Simulation summary

MACE-MPA-0+D3(BJ) (machine-learned potential) run on Sn₃S₄Se₂ in P3m1, #156, (0001)-plane biaxial strain: +1.2% finished: energy relative to the unstrained cell = 3.119 meV/atom, mean in-plane stress, positive in tension = 1.713 GPa
PET-OMat-S (machine-learned potential) run on MnPt₅Ni₆ in P4/mmm, #123, (001)-plane biaxial strain: -1% finished: energy relative to the unstrained cell = 1.984 meV/atom, mean in-plane stress, positive in tension = -2.495 GPa
MACE-MPA-0 (machine-learned potential) run on Pt₂Al₃ in P-3m1, #164, (0001)-plane biaxial strain: -0.8% finished: energy relative to the unstrained cell = 1.620 meV/atom, mean in-plane stress, positive in tension = -2.018 GPa
PBE+D3(BJ) run on SnSSe in P2/m, #10, +3% uniaxial strain parallel to [001] finished: energy relative to the unstrained cell = 6.317 meV/atom, uniaxial stress, positive in tension = 2.792 GPa
optB88-vdW run on ZnPbO2 in P4mm, +1% uniaxial strain along [100] finished: energy relative to the unstrained cell = -0.125 meV/atom, uniaxial stress, positive in tension = -0.188 GPa
PBE run on Ga2SeS, sheet, +3% biaxial strain in its plane finished: energy relative to the unstrained cell = 14.01 meV/atom, mean in-plane stress, positive in tension = 2.396 N/m
PBE+D3 run on Zn₃In₂S₆ in P3m1, #156, (0001)-plane biaxial strain: +2.4% finished: energy relative to the unstrained cell = 8.284 meV/atom, mean in-plane stress, positive in tension = 2.373 GPa
PBE run on Ba₃HfTi₂O₉ in P4mm, #99, -1% uniaxial strain parallel to [001] finished: energy relative to the unstrained cell = 0.391 meV/atom, uniaxial stress, positive in tension = -0.933 GPa